- unsupported 6-cation-layer ZrO2 (101) slab cleaved from the tetragonal P42/nmc phase, indexed on a 3.6 × 3.6 × 5.2 Å cell, 1×2 cell, bare, doped with 1 Si for Zr per 91 Å² cell, dopants in the second cation layer: r²SCAN on r²SCAN+rVV10 geometries (remark: the same calculation in r2SCAN+rVV10 missed its lab check) energy change on moving Si from the middle of the film to this site (negative if favorable) -0.271 eV per Si
- free-standing (110)-cut membrane of rutile-structured GeO2 (P42/mnm) comprising 6 cationic layers, 2×1 cell, bare, doped with 1 Si for Ge per 36 Å² cell, dopants in the outermost cation layer: one-shot HSE06 on r²SCAN+rVV10 orbitals and geometries (remark: the same calculation in r2SCAN+rVV10 missed its lab check) energy change on moving Si from the middle of the film to this site (negative if favorable) 0.154 eV per Si